First-principles data

Formula, Case, Method, Surface energy [J/m2]
rutile-type tungsten dioxide(100) slab, d_slab = 12.5 Å, r2SCAN, 1.78
ferroelectric lithium tantalate(11-20) slab, d_slab = 10.4 Å, SevenNet-0 (machine-learned potential), 1.14